First-principles data

Within r2SCAN meta-GGA, cubic Cs4MnCu3F12 (space group Im-3m) is found to have a net magnetic moment of 0.34 μB per atom.

tetragonal TiYAl2O6 (space group P4/mmm) was studied in revPBE, where its net magnetic moment equals 0.10 μB per atom.

hexagonal RhCo (space group P-6m2) (under biaxial strain of +2.4% in the (10-10) plane, other dimensions fixed) was studied in rSCAN, where its net magnetic moment equals 1.38 μB per atom.

Within DFT (PBEsol), low-temperature 2H-barium manganese trioxide (-0.5% strain applied along the [0001] axis) is found to have a net magnetic moment of 0.60 μB per atom.

cubic PdZnCr4O8 (space group F-43m) was studied in r2SCAN meta-GGA, where its net magnetic moment equals 0.71 μB per atom.

cubic MnZn (space group Pm-3m) was studied in r2SCAN meta-GGA, where its net magnetic moment equals 1.86 μB per atom.

Within DFT (PBEsol), tetragonal WVN2 (space group P4/mmm) (constrained to the ZrVN2 lattice) (remark: doubtful) is found to have a net magnetic moment of 0.23 μB per atom.

Within vdW-DF-C09, hexagonal WV2ReS8 (space group P-6m2) (constrained to the WMo2ReS8 lattice) is found to have a net magnetic moment of 0.08 μB per atom.

trigonal WRe3Se2Te6 (space group P3m1) was studied in rev-vdW-DF2, where its net magnetic moment equals 0.05 μB per atom.

Nb9Os4Fe2 (space group Cmm2) was studied in DFT (PBE), where its net magnetic moment equals 0.12 μB per atom.

Pt2MnSe3 (space group P-3m1) was studied in DFT (PBE), where its net magnetic moment equals 0.74 μB per atom.

cubic TiCoAl2 (space group Fm-3m) was studied in DFT (PBE), where its net magnetic moment equals 0.35 μB per atom.

rhombohedral Co3Pd2Ni2 (space group R3m) ((0001) biaxial strain, ε = +0.8%) was studied in DFT (PBE), where its net magnetic moment equals 1.04 μB per atom.

Within DFT (PBE), tetragonal CdCrF4 (space group I4/mcm) (+1.5% [110]/[001] shear strain) is found to have a net magnetic moment of 0.67 μB per atom.

orthorhombic CdMnVO4 (space group Cmcm) was studied in r2SCAN meta-GGA, where its net magnetic moment equals 0.57 μB per atom.

Within PBE+U, rhombohedral SbFeO3 (space group R3m) (+4.5% strain applied along the [1-100] axis) is found to have a net magnetic moment of 1.00 μB per atom.

Within PBE+U, orthorhombic GdLaCu2Ge4 (space group Immm) is found to have a net magnetic moment of 0.00 μB per atom.

Within r2SCAN meta-GGA, L10 NiPt (space group P4/mmm) is found to have a net magnetic moment of 0.63 μB per atom. In experiments on NiPt (disordered, Fm-3m), the saturation moment per atom is 0.25 μB (disordered, vibrating sample magnetometer).

Within revPBE, γ′-Fe4C (space group Pm-3m) (spins ferromagnetic) is found to have a net magnetic moment of 1.63 μB per atom.

Within DFT (PBEsol), orthorhombic V6O7F5 (space group Amm2) (ordered Amm2 structure with 60% unlike-atom pairs) is found to have a net magnetic moment of 0.61 μB per atom.

Li3MgV8O16 (space group Cm) was studied in PBE+U, where its net magnetic moment equals 0.46 μB per atom.

NiRu (space group P4/mmm) (on the lattice of NiFe) was studied in DFT-LDA, where its net magnetic moment equals 0.00 μB per atom.

cubic MnFePd6 (space group Fm-3m) ((001) biaxial strain, ε = -1.5%) was studied in r2SCAN meta-GGA, where its net magnetic moment equals 1.16 μB per atom.

Within DFT (PBE), tetragonal VO2 (vanadium(IV) oxide) (space group I4_1/amd) is found to have a net magnetic moment of 0.33 μB per atom.